Simulation summary

Within r2SCAN+rVV10, the (102) surface of Cu2ZnGeTe4 (I-42m) is found to have a surface formation energy of 0.53 J m⁻².